1. MgZrSb2 (P-3m1, no. 164): r²SCAN+rVV10 Zr 4d contribution to N(EF) in states per eV per Zr atom 0.72, Sb 5s contribution to N(EF) in states per eV per Sb atom 0.010, Sb 5p contribution to N(EF) in states per eV per Sb atom 0.22
2. La4CuGa3 (P4/mmm, no. 123): r2SCAN La 5d contribution to N(EF) in states per eV per La atom 0.81, La 4f contribution to N(EF) in states per eV per La atom 0.094, Cu 3d contribution to N(EF) in states per eV per Cu atom 0.14, Ga 4s contribution to N(EF) in states per eV per Ga atom 0.033, Ga 4p contribution to N(EF) in states per eV per Ga atom 0.40